film of tetragonal NbP(101) on cubic CdSe(110); r2SCAN+rVV10 with HSE06 band edges (remark: this method failed a lab check: a barrier's change between two metals on one substrate); Schottky barrier height for electrons -0.32 eV; Schottky barrier height for holes 1.71 eV
Gd/3C-SiC(110); r2SCAN with HSE06 band edges (remark: this method failed its lab check; 4f levels left out); Schottky barrier height for electrons 0.60 eV; Schottky barrier height for holes 1.62 eV